{"compound": "YScCS", "space_group": "R3m", "method": "r²SCAN", "modulus of rigidity (G) [GPa]": 83.8, "E [GPa]": 204, "Poisson's coefficient ν": 0.22, "density [g/cm3]": 4.31, "inverse volume compressibility [GPa]": 120, "elastic anisotropy (universal index)": 0.06}
{"compound": "Ca2RhIrGe4", "space_group": "Amm2, #38", "method": "r²SCAN", "ΔHf [eV/atom]": -0.64}
{"compound": "Ta8Nb2Al", "space_group": "P-1, #2", "method": "r²SCAN", "total DOS at the Fermi energy calculated with SOC [per eV per atom]": 1.11, "cohesive energy with SOC [eV/atom]": 6.99}
{"compound": "Ba2MgGa2As4", "space_group": "C2/m, #12", "method": "r²SCAN+rVV10", "E(VB) − E(VB−1) [eV]": 0.97}
{"compound": "FrFeSe2", "space_group": "C2/c, #15", "method": "r²SCAN+rVV10 shifted to the HSE06 gap", "nb(589 nm)": 2.42, "n (λ = 589 nm, E nearly ⊥ bc)": 2.45, "RI at 589 nm (4° from the c axis)": 2.84}
{"compound": "B2S2O9", "space_group": "C2, #5", "method": "r²SCAN+rVV10", "B0 [GPa]": 42}
{"compound": "Ba3YZn4", "space_group": "P4/mmm", "method": "r²SCAN", "nearest-neighbour Zn–Zn distance [Å]": 2.80, "NN Y–Zn separation [Å]": 3.10, "NN Ba–Zn separation [Å]": 3.45}
{"compound": "CaCuGe2O6", "space_group": "P21/c, #14", "method": "r²SCAN+U", "mean Ca Bader volume [Å³]": 11.9, "mean Cu Bader volume [Å³]": 9.2, "mean Ge Bader volume [Å³]": 7.4, "mean O Bader volume [Å³]": 13.6}
{"compound": "La4Ag3Au", "space_group": "Pmm2, #25", "method": "r²SCAN", "CIELAB lightness L*": 79, "a*": 5, "b*": 14, "metric chroma C*ab": 15}
{"compound": "La4ZnIn", "space_group": "C2/m, #12", "method": "r²SCAN", "ΔHf [eV/atom]": -0.34}
{"compound": "Hf6AlSn2", "space_group": "P-62m, #189", "method": "r²SCAN", "mean Hf Bader volume [Å³]": 18.7, "mean Al Bader volume [Å³]": 21.9, "mean Sn Bader volume [Å³]": 29.9}
{"compound": "C12H18N8O6", "space_group": "P-1, #2", "method": "r²SCAN+rVV10", "ΔHf [eV/atom]": -0.20}
{"compound": "Cs6AuH3Br2", "space_group": "C2/m, #12", "method": "r²SCAN+rVV10 shifted to the HSE06 gap", "refractive index n (λ → ∞)": 1.77, "ion-clamped dielectric constant": 3.12, "n(589 nm)": 1.84, "long-wavelength refractive-index anisotropy": 0.015, "Δn at 589 nm": 0.022, "Abbe no.": 14}
{"compound": "KPd2O3", "space_group": "R-3m, #166", "method": "r²SCAN", "mean K Bader volume [Å³]": 19.4, "mean Pd Bader volume [Å³]": 17.0, "mean O Bader volume [Å³]": 12.8}
{"compound": "Na4Ge2Se5", "space_group": "P-1, #2", "method": "r²SCAN+rVV10", "Pugh's ratio B/G": 1.55, "P-wave velocity VP [km s⁻¹]": 3.62, "sound velocity vT (shear mode) [km s⁻¹]": 2.13, "average sound velocity [km s⁻¹]": 2.36, "TD [K]": 242, "minimum lattice thermal conductivity [W/(m K)]": 0.52}
{"compound": "MgHfTeO6", "space_group": "P-31c, #163", "method": "r²SCAN", "number of 2p electrons per oxygen atom in filled states": 5.0, "O 2p-band center vs. VBM (occupied states) [eV]": -2.20}
{"compound": "Sr2Pd3Ge4Si", "space_group": "P-4m2, #115", "method": "r²SCAN", "optical absorption per unit volume of a small spherical particle in water between 400 and 700 nm [μm²/μm³]": 24, "optical absorption per unit volume of a small spherical particle in water between 700 and 1350 nm [μm²/μm³]": 5.3}
{"compound": "YbUTe4", "space_group": "Imm2, #44", "method": "r²SCAN+rVV10", "ytterbium 5d density of states at the Fermi energy per eV per ytterbium atom": 0.077, "ytterbium 4f density of states at the Fermi energy per eV per ytterbium atom": 4.03, "uranium 6d density of states at the Fermi energy per eV per uranium atom": 0.043, "uranium 5f density of states at the Fermi energy per eV per uranium atom": 0.43, "tellurium 5s density of states at the Fermi energy per eV per tellurium atom": 0.007, "tellurium 5p density of states at the Fermi energy per eV per tellurium atom": 0.16}
{"compound": "Na3LiCr2S6", "space_group": "C2/m, #12", "method": "r²SCAN", "Cr atomic magnetic moment μ(Cr) [μ_B]": 2.51}
{"compound": "Ti3Ta2B6", "space_group": "Cmmm, #65", "method": "r²SCAN", "optical absorption per unit volume of a small spherical particle in water between 400 and 700 nm [μm²/μm³]": 12, "optical absorption per unit volume of a small spherical particle in water between 700 and 1350 nm [μm²/μm³]": 5.9}
{"compound": "Pd3Cd2In2", "space_group": "R-3m, #166", "method": "r²SCAN", "number of 4d electrons per palladium atom in filled states": 9.4, "band center ε_4d − EF of occupied Pd states [eV]": -3.17, "number of 4d electrons per cadmium atom in filled states": 10, "band center ε_4d − EF of occupied Cd states [eV]": -8.97, "number of 5s electrons per indium atom in filled states": 1.2, "band center ε_5s − EF of occupied In states [eV]": -6.02}
{"compound": "CaZn4Ga3", "space_group": "P4/mmm", "method": "r²SCAN", "ωp [eV]": 5.96, "RMS Fermi velocity [×10⁵ m/s]": 9.27, "product of resistivity and mean free path [×10⁻¹⁶ Ω m²]": 13.4, "ħω_p,min [eV]": 5.07, "highest plasma frequency ωp in any direction [eV]": 6.36, "ρ × λ (best axis) [×10⁻¹⁶ Ω m²]": 11.9}
{"compound": "ScZr3Ni2", "space_group": "Pmc21, #26", "method": "r²SCAN", "remark": "metallic, and in good metals electrons carry most of the heat", "Pugh's ratio B/G": 2.81, "P-wave velocity VP [km s⁻¹]": 4.88, "sound velocity vT (shear mode) [km s⁻¹]": 2.40, "average sound velocity [km s⁻¹]": 2.69, "TD [K]": 300, "minimum lattice thermal conductivity [W/(m K)]": 0.75}
{"compound": "tetragonal tungsten bronze K2CeTa5O15", "method": "r²SCAN+U shifted to the HSE06 gap", "refractive index n (λ → ∞)": 2.04, "ion-clamped dielectric constant": 4.17, "n(589 nm)": 2.09, "long-wavelength refractive-index anisotropy": 0.017, "Δn at 589 nm": 0.020, "Abbe no.": 30}
{"compound": "Mn5Co6Sb", "space_group": "Immm", "method": "r²SCAN", "theoretical band gap in the presence of spin-orbit coupling [eV]": 0.00}
{"compound": "ZrSb(PO4)3", "space_group": "R3c, #161", "method": "r²SCAN", "me* in the ab plane [m₀]": 0.53, "conduction-band effective mass along c [m₀]": 0.50}
{"compound": "Tl2Sc2US6", "space_group": "C2/m", "method": "r²SCAN+rVV10", "CBM effective mass [m₀]": 4.50}
{"compound": "Cs2CeHg2S5", "space_group": "P2/c, #13", "method": "r²SCAN+rVV10", "mean atomic volume [Å³ per atom]": 29.9}
{"compound": "Cs2AgNp3S8", "space_group": "P1, #1", "method": "r²SCAN+rVV10", "number of 5p electrons per cesium atom in filled states": 6.0, "Cs 5p-band center vs. VBM (occupied states) [eV]": -8.33, "number of 4d electrons per silver atom in filled states": 9.8, "Ag 4d-band center vs. VBM (occupied states) [eV]": -3.26, "number of 6d electrons per neptunium atom in filled states": 2.3, "number of 5f electrons per neptunium atom in filled states": 3.9}
{"compound": "La5Ni2Sb", "space_group": "I4/mcm", "method": "r²SCAN", "total DOS at the Fermi energy calculated with SOC [per eV per atom]": 0.90}
{"compound": "K2PtC2", "space_group": "P-3m1, #164", "method": "r²SCAN", "Pugh's ratio B/G": 2.20, "P-wave velocity VP [km s⁻¹]": 4.09, "sound velocity vT (shear mode) [km s⁻¹]": 2.18, "average sound velocity [km s⁻¹]": 2.43, "TD [K]": 252, "minimum lattice thermal conductivity [W/(m K)]": 0.57}
{"compound": "CaPuV2O8", "space_group": "I-4m2, #119", "method": "r²SCAN", "NN V–O separation [Å]": 1.71, "NN Pu–O separation [Å]": 2.31, "NN Ca–O separation [Å]": 2.36}